At the a mean-field microkinetic model on optB88-vdW//rev-vdW-DF2 (worse than guessing on published processes) level, thermal Ru ALD on Ru(10-15) using Ru(C6H6)(chd) followed by O2 (doses: 10 Pa for 2 s then 100 Pa for 10 s, with 5 s purges, chd: 1,3-cyclohexadiene) (remark: this model missed its lab check; every site acts as a step edge in the model; the precursor already loosens a ligand as it lands; the model has no sink for the precursor's carbon, so any that stays limits growth; saturation is unsure, as dense layers rebuild the surface; unlimited, CVD-like growth from an endless supply of gas, with solid C favoured) shows a net Ru deposition per ALD cycle at 400 °C of 99 atoms/nm².